An ordered monolayer of the phosphonic acid C6H2F5O3P (R-PO(OH)2 → RPO3H* + ½ H2, R = pentafluorophenyl) on bare Cu(111) (3.64 molecules per nm², 2 per cell) was studied in rev-vdW-DF2 (remark: not checked against measurements), where its SAM formation energy per molecule vs the unfunctionalized surface and gas-phase precursor (negative if exothermic) equals -1.67 eV, its reaction energy per unit area relative to the uncoated surface and gas-phase molecules (negative = favorable) equals -6.1 eV/nm² and its substrate work function before coating equals 5.05 eV.